Simulation summary

Compound  Space group  Functional  Total magnetic moment per atom [μB per atom]
tetragonal K₃Mn₂Cl₇  I4/mmm, no. 139  DFT-r2SCAN  0.83